r2SCAN run on NbAl3 (I4/mmm), dissolved V, rich limits set by the pure elements or spontaneous vacancies, ignoring other compounds (remark: this method missed its lab check; this route is in doubt) finished: equilibrium activation energy for diffusion by the Al vacancy mechanism, relative to its most stable site (Nb-rich limit) = 2.90 eV, equilibrium E_a for Al-vacancy-assisted diffusion from the ground-state site, Al-rich = 5.98 eV